{"compound": "indium phosphide", "space_group": "F-43m", "system": "periodically ordered alloy containing 1 Ga_In per 8 In lattice sites, charge-neutral In7GaP8 cell with F-43m symmetry, sheared on the (111) plane in the [11-2] direction, remaining stresses relaxed to zero", "method": "r2SCAN", "interatomic distance of the most elongated In-P neighbor pair at 38.5% applied shear strain [Å]": 2.702, "interatomic distance of the most elongated In-P neighbor pair at 42% applied shear strain [Å]": 2.728}